First-principles data

compound  system  theory  remark  result
reaction MoH2Cp2* → MoHCp2* + H* on Mo(110) precovered with 1.7 (Cp) per nm²  1.75 nm² of surface per periodic cell  rev-vdW-DF2  -  Mo-H bond length in the transition state (breaking bond) 2.35 Å; ν_imag of the transition state (magnitude, slab frozen) 496 cm⁻¹; net adsorbate charge at the transition state from Bader analysis -1.79 e; zero-point energy correction to the forward activation energy -0.04 eV
hydroxylated monoclinic HfO2(-111), with 2.3 terminal OH and 2.3 bridging OH per nm²  N atom (in C4H13HfN2O; bonded to 2 C and Hf, and to Hf of the surface; one of 2 alike) of the adsorbed product of the step O-Hf(NMe2)3* + H2O → O-Hf(NMe2)2(OH)* + HNMe2 (earlier: Hf(NMe2)4 binds at O-H and loses NMe2 as HNMe2), coverage 0.76 per nm²  r2SCAN ΔSCF on r2SCAN+rVV10 geometries  its lab check passed, but had no case like this; the product may have lower forms  BE(N 1s) relative to E_vac of the surface prior to adsorption (single-line experimental calibration) 403.16 eV